Computed values

compound & space group & system & functional & substitution energy [eV] \\
\hline
LiZrPdAl & F$\bar{4}$3m & Y incorporated on the Zr sublattice (YZr), 1 in 8 & r2SCAN & 0.40 \\